## CuAu-type NbIr, tungsten-on-iridium substitution, on 1 of 16 sublattice sites
optB88-vdW results
DOS within ~0.4 eV of EF: 0.795 states/eV per atom

## LaNiO3 (R-3c)
PBEsol results
DOS within ~0.4 eV of EF: 0.390 states/eV per atom
spin polarisation near the Fermi level: -11.40 %
max. atomic spin moment ms: 0.202 μB

## PtNi6Ge (P-6m2), neutral Ni vacancy (site 2 of 2), 24-atom cell
optPBE-vdW results
DOS within ~0.4 eV of EF: 1.484 states/eV per atom
spin polarisation near the Fermi level: -14.34 %
total magnetic moment per cell: 3.31 μB
max. atomic spin moment ms: 0.234 μB

## MgLa₂Zn₃Al₄ (C222, orthorhombic)
HSE06 results
DOS within ~0.4 eV of EF: 0.273 states/eV per atom

## La2Ni4GeSi3 (P-4m2), neutral La vacancy, 30-atom cell
MVS results
DOS within ~0.4 eV of EF: 0.610 states/eV per atom

## Sr₄SbTe₃ (Pm3̄m, cubic), lead-on-antimony substitution, on 1 of 4 sublattice sites
HSE06 results
DOS within ~0.4 eV of EF: 0.369 states/eV per atom

## Mg14InSn (P4/mmm), Ag substituting for Mg (site 2 of 5), 1 in 28
HSEsol results
DOS within ~0.4 eV of EF: 0.335 states/eV per atom

## ThPtIn (P-62m)
r2SCAN results
DOS within ~0.4 eV of EF: 0.459 states/eV per atom

## Nb₄O₅ (P4₂/nmc, tetragonal)
HSE06 results
DOS within ~0.4 eV of EF: 0.180 states/eV per atom

## IrPt₄Pd₃ (C2/m, monoclinic)
r2SCAN+D3(BJ)+SOC results
DOS within ~0.4 eV of EF: 1.314 states/eV per atom

## La₂Au₆Al (P3̄m1, trigonal), neutral hydrogen interstitial, 27 atoms/cell
rMS-RPBEl results
DOS within ~0.4 eV of EF: 0.428 states/eV per atom

## α-tin(II) oxide, germanium-on-tin substitution, on 1 of 16 sublattice sites
rVV10 results
DOS within ~0.4 eV of EF: 0.027 states/eV per atom

## TiTaMo₂ (P4/mmm, tetragonal), neutral molybdenum-on-tantalum antisite, 32 atoms/cell
PBEsol results
DOS within ~0.4 eV of EF: 1.130 states/eV per atom

## FeIr₄ZnGa₂ (P4/mmm, tetragonal), neutral iridium-on-gallium antisite (site 1 of 2), 32 atoms/cell
r2SCAN results
DOS within ~0.4 eV of EF: 0.316 states/eV per atom
spin polarisation near the Fermi level: 13.49 %
total magnetic moment per cell: 16.54 μB
max. atomic spin moment ms: 3.439 μB

## Ba8AuN2 (P-1), P substituting for N, 1 in 6
PBEsol results
DOS within ~0.4 eV of EF: 0.968 states/eV per atom

## Nb₃V₂C₂N₃ (P3m1, trigonal), molybdenum-on-niobium substitution (site 1 of 3), on 1 of 12 sublattice sites
r2SCAN results
DOS within ~0.4 eV of EF: 0.478 states/eV per atom

## Mo3ReS6Te2 (Pmm2), Cl substituting for S (site 2 of 3), 8.33% Cl
r2SCAN+D3(BJ) results
DOS within ~0.4 eV of EF: 0.221 states/eV per atom

## La3Rh9B2Ge (P-3m1), neutral La vacancy (site 2 of 2), 30-atom cell
r2SCAN+D3(BJ)-ATM results
DOS within ~0.4 eV of EF: 0.698 states/eV per atom

## Fe₅Co₃Pt₈ (Pm, monoclinic), neutral platinum vacancy (site 6 of 8), 32 atoms/cell
HSE06 results
DOS within ~0.4 eV of EF: 0.318 states/eV per atom
spin polarisation near the Fermi level: -30.29 %
total magnetic moment per cell: 52.03 μB
max. atomic spin moment ms: 3.563 μB

## Sc₂IrCo (Fm3̄m, cubic), neutral cobalt-on-iridium antisite, 32 atoms/cell
HISS results
DOS within ~0.4 eV of EF: 0.311 states/eV per atom
spin polarisation near the Fermi level: -16.67 %
total magnetic moment per cell: 1.966 μB
max. atomic spin moment ms: 1.596 μB

## ScAu2AgGa2 (P-3m1), Zr substituting for Sc, 1 in 6
HSE06 results
DOS within ~0.4 eV of EF: 0.377 states/eV per atom

## ScHfAg4 (P4/mmm), neutral Ag-on-Sc antisite, 24-atom cell
r2SCAN+rVV10 results
DOS within ~0.4 eV of EF: 0.470 states/eV per atom

## Mg₂Y (I4₁/amd, tetragonal), tantalum-on-yttrium substitution, on 1 of 8 sublattice sites
optB86b-vdW results
DOS within ~0.4 eV of EF: 0.968 states/eV per atom

## Zr₃O (P6₃22, hexagonal)
AM05 results
DOS within ~0.4 eV of EF: 0.707 states/eV per atom